O-deficient site (V_O) with added N close to the a-HfO2/a-InGa3Zn2O8 interface, 1.4 Å into the amorphous InGa3Zn2O8 from interface 1
functional: TASK
remark: one site in one model; shallow levels aren't counted; the passivant doesn't stay bonded at the defect; includes a wider rearrangement of the stack; a more oxidized form may be more stable; its depth differs with its charge
stable charge with the Fermi level at the VBM of amorphous InGa3Zn2O8: 5 e
stable charge with the Fermi level at the CBM of amorphous InGa3Zn2O8: -1 e

N on O's site near the interface of amorphous Al2O3 on amorphous InGa3Zn2O8, 1.1 Å into the amorphous InGa3Zn2O8 from interface 1, at a site bonded to 2 Ga + 1 In
functional: TASK
remark: one site in one model; shallow levels aren't counted; includes a wider rearrangement of the stack; a more oxidized form may be more stable; its depth differs with its charge
stable charge with the Fermi level at the VBM of amorphous InGa3Zn2O8: 5 e
stable charge with the Fermi level at the CBM of amorphous InGa3Zn2O8: -1 e